| compound | symmetry | system | theory | remark | result |
|---|---|---|---|---|---|
| SiHCl2 adsorbate on the Si termination of TiSi2(111) (C54 structure) with an existing iodine adlayer of 5.9 atoms nm⁻² | - | slab cell with a surface area of 1.36 nm² | rev-vdW-DF2 | this method missed its lab check on clean surfaces; the surface itself rearranges; an adsorbed state may be short-lived; the layer has a lower arrangement that the search missed | ΔE_form with HCl, SiH4 and H2 gases as the energy reference -1.60 eV; change in adsorption energy relative to the clean surface (positive = weaker binding) 0.70 eV |
| alpha-aluminum oxide | - | complex formed by Ca replacing Al and Si replacing Al, charge -2, atom: O with 1 Si at 1.67 Å, 2 Al at 1.83 to 2.02 Å and 1 Ca at 2.13 Å, 1.7 Å from the defect | r²SCAN | - | ground-state Bader charge of O -1.65 e; defect-induced change in the Bader charge on oxygen 0.02 e |
| Al3Sc | Pm-3m | Br trapped at a vacancy of Sc, Br next to 12 Al, including the vacancy's formation, Br taken from HBr with release of H2, removed Sc referred to the pure element | r²SCAN | not checked against measurements | energy of solution ΔE_sol (ZPE not included) 4.88 eV; ZPE-corrected solution energy 4.88 eV |
| reaction in which HCl cleaves the Ge–N bond of GeF3-NH2, a model fragment of an oxidised germanium nitride surface, in an aqueous medium | - | associative route in 1 M pre-associated etchant with 3 extra explicit solvent waters, an alternative to the lowest-lying route located | DLPNO-CCSD(T)/CBS//B3LYP-D4 plus ωB97M-V/SMD solvation | this method missed its lab check | overall free-energy barrier ΔG‡ (25 °C, largest climb from the reactants or any earlier minimum) 86.9 kJ/mol |
| gaseous RuF2Cl | - | name: chlorodifluororuthenium | G0W0@ωB97X-D3(BJ)//ωB97X-D3(BJ) | not checked against measurements | electron binding energy of occupied level 1, numbered downward from the highest with degenerate levels taken together 10.4 eV; electron binding energy of occupied level 2, numbered downward from the highest with degenerate levels taken together 11.0 eV; electron binding energy of occupied level 3, numbered downward from the highest with degenerate levels taken together 11.1 eV; electron binding energy of occupied level 4, numbered downward from the highest with degenerate levels taken together 11.8 eV; electron binding energy of occupied level 5, numbered downward from the highest with degenerate levels taken together 12.0 eV; electron binding energy of occupied level 6, numbered downward from the highest with degenerate levels taken together 12.1 eV |
| monoclinic HfO2 | P21/c | Ba on Hf's site next to interstitial Cu, charge 0, spin 1/2, about C1 symmetry, nucleus: O with 1 Cu at 1.90 Å, 2 Hf at 2.02 to 2.13 Å and 1 Ba at 2.46 Å, 1.9 Å from the atom with the most spin | r2SCAN on HSE06 geometries | - | nuclear quadrupole coupling constant of ¹⁷O -4.57 MHz; spin density integrated over the atom's Voronoi cell 0.100 electrons |
| (-111)-oriented monoclinic ZrO2 after surface hydroxylation (4.5 × 10¹⁴ OH/cm² in bridging sites) | - | surface Zr atom (bonded to 6 O, and to S of the adsorbate; 1.6 Å below the adsorbate-free surface's top heavy atom) beside intact adsorbed MeSH, adsorbed at an areal density of 0.75/nm² | PBEsol ΔSCF on r2SCAN+rVV10 geometries | its lab check passed, but had no case like this; its calibration, in a metal, may not carry over; at best metastable, as a reacted form is lower; less sure for a transition metal in a compound | Zr 3d5/2 binding energy (referenced to the vacuum level of the adsorbate-free surface, calibrated to one measured line) 185.52 eV |
| free-standing ZrO2 slab (parent phase: antipolar orthorhombic Pbca, orientation: (001), cation layers: 6) | - | indices referred to a 10.1 × 5.3 × 5.1 Å cell, clean surfaces, 1 Sr substituting for Zr and 1 O vacancy per 53 Å² surface cell, dopants in the top cation layer | one-shot HSE06 on r2SCAN+rVV10 orbitals and geometries | the same calculation in r2SCAN+rVV10 missed its lab check; the doped film is only metastable with the dopants in the middle; includes a rearrangement of a face with the dopants in the middle | segregation energy from the film center, negative if favorable -1.707 eV per Sr |
| non-crystalline In-Zn oxide of metal composition In:Zn = 2:1 | - | Zn atom (bonded to 4 O; 3.75 Å from the defect) at an O vacancy (charge 0; the missing O was bonded to 3 In; nearest metals In at 1.3 Å, In at 1.7 Å, In at 3.4 Å, Zn at 3.5 Å and In at 3.5 Å) | r²SCAN | such values missed their lab check; a learned potential made the glass; the structure isn't a minimum in HSE06; it may ionize in a larger cell; includes a lasting rearrangement of the glass | ⁶⁷Zn quadrupolar coupling constant C_Q 22.4 MHz; electric-field-gradient (EFG) asymmetry η 0.77 |
| CH3CH2OH adsorbed on Ir(111) precovered with 2.9 CH2CHCH2 per nm² | - | 1.03 nm² cell | rev-vdW-DF2 | this method missed its lab check on clean surfaces; it binds differently on the clean surface | change in adsorption energy relative to the clean surface (positive = weaker binding) 0.21 eV |
| α-cristobalite SiO2(101) with a single-silanol density of 4.9 nm⁻² | - | band of the bend of OH bonded to Hf and Si (one mode per cell) at the reacting site after the step Hf-O-H* + HfCl4 → Hf-O-HfCl3* + HCl (earlier: HfCl4 binds at O-H and loses Cl as HCl, then H2O replaces the grafted group's Cl with OH, releasing HCl (three times)), 1.6 nm² per periodic cell | GGA-PBEsol | not checked against measurements; the product may have lower forms; rough, from few k-points | absolute IR intensity A per cell (E ∥ surface, both directions summed) 98 km/mol |
| Si0.75Ge0.25(001)/SiO2 interface with Si0.75Ge0.25 pseudomorphically strained to Si | - | Si dangling bond (backed by two Si and one Ge, a centre of the Pb family) near the interface, 0.9 Å into the Si0.75Ge0.25 from interface 1, total charge 0, reaction: Si-F + H2O → Si-OH + HF | r²SCAN | one path at one site in one model; the reactants have a lower arrangement; only H's modes are counted, with one too many at the saddle; not checked against measurements | vibrational zero-point term in the forward activation barrier for ¹H -0.093 eV; ZPE correction to the forward barrier (D) -0.066 eV; zero-point shift of the backward barrier, protium -0.068 eV; zero-point energy correction to the reverse barrier for deuterium -0.048 eV; zero-point energy contribution to ΔE of reaction, with hydrogen -0.026 eV; difference in zero-point energy between products and reactants, with deuterium -0.018 eV |
| otherwise H-saturated Si(110) surface | - | band of the rock of PH2 bonded to Ge (one mode per cell) at the reacting site after the step PH3(g) → PH2* + H* (at two bonded surface atoms (bare Ge and bare Ge)), 1.3 nm² per periodic cell | rev-vdW-DF2 | not checked against measurements; the product may have lower forms | infrared intensity per cell for polarization perpendicular to the surface 0.0 km/mol |
| reaction Al(C2H5)(hfac)* → Al(C2H5)* + hfac* on Al/Cu-terminated θ-CuAl2(101) | - | hfac: hexafluoroacetylacetonate | optB88-vdW//rev-vdW-DF2 | this method puts whole depositions too far uphill; the surface itself rearranges | energy of reaction with all species adsorbed separately 1.07 eV |
| CH3N(CH3)CHCH2* on Al-terminated Ni2Al3(10-11) | - | - | optB88-vdW//rev-vdW-DF2 | the same calculation in rev-vdW-DF2 missed its lab check on binding energies | harmonic Gibbs free energy of adsorption at 10 Pa and 200 °C -0.83 eV; harmonic Gibbs free energy of adsorption at 10 Pa and 300 °C -0.52 eV; harmonic Gibbs free energy of adsorption at 10 Pa and 400 °C -0.22 eV |
| tetragonal rutile tin dioxide | - | complex formed by Nb replacing Sn and Zn replacing Sn, global-minimum configuration found for each charge state | HSE | the supercell may bias an open shell's anisotropy; not checked against measurements | ε(+1/0) − E_VBM at ΔV/V = -1.5% (hydrostatic) 0.413 eV; ε(+1/0) − E_VBM at ΔV/V = +1.5% (hydrostatic) 0.447 eV; (+1/0) charge transition level above the VBM at -2% biaxial strain in the (001) plane 0.453 eV; (+1/0) charge transition level above the VBM at +2% biaxial strain in the (001) plane 0.426 eV; CTL (+1/0) from the valence band edge at -1% strain, [100] uniaxial loading, most favourable orientation 0.438 eV; CTL (+1/0) from the valence band edge at +1% strain, [100] uniaxial loading, most favourable orientation 0.436 eV |